First-principles data

YB in Cmcm by rMS-RPBEl → calculated E_gap 0.00 eV
Ni₄NbHf₂Ge₄ in Immm by r2SCAN → calculated E_gap 0.00 eV
Ag3ReF7 in Cm by HSE06 (remark: doubtful) → calculated E_gap 1.76 eV
Pd₅Y₂Si₂ in P4/mmm by r2SCAN → calculated E_gap 0.00 eV
Hg2Sn2STe3 in Pmmm by HSE06 → calculated E_gap 0.00 eV
Ga3Al2As5 in I-4m2, +2% biaxial strain in the (001) plane by HSE06 (remark: doubtful: the k-mesh, or the interpolation on it, may be too coarse) → calculated E_gap 1.51 eV [measured: Al0.40Ga0.60As (alloy, F-43m): band gap 1.92 eV (film, 296 K, band-edge photoluminescence peak energy, composition by AES)]
ZnPt₄Mn in P4/mmm by HSE06 (remark: not the ground state) → calculated E_gap 0.00 eV
α-germanium selenide in Pnma, +1.5% biaxial strain in the (001) plane by HSE06 → calculated E_gap 1.35 eV [measured: unstrained GeSe (orthorhombic, Pnma): band gap 1.16 eV]
Hf3Ta2N5 in C2/m by PBEsol → calculated E_gap 0.00 eV
Cu3NS4 in I-42m, on the lattice of Cu3BS4 by r2SCAN → calculated E_gap 0.00 eV
C₈H₆N₂O₂S₄ in P1̄ by HSEsol → calculated E_gap 1.94 eV
AlTa₅ in C2/m, at 9 GPa by r2SCAN → calculated E_gap 0.00 eV